DFT results

r²SCAN run on SrRh3Ga2 [No. 191] finished: lowest optical vibration at Γ = 59 cm⁻¹, highest vibration at Γ, without the longitudinal shift = 274 cm⁻¹
r²SCAN run on La2MgZn2 [No. 127] finished: density = 5.32 g/cm³, energy above competing phases = 43 meV/atom, cohesive energy = 2.76 eV/atom, states at Fermi level = 0.88 per eV per atom
r²SCAN run on K2FeVS4 [No. 93] finished: volume = 24 Å³ per atom
PBE run on K3BiO4 [P-1] finished: energy of formation = -1.3 eV per atom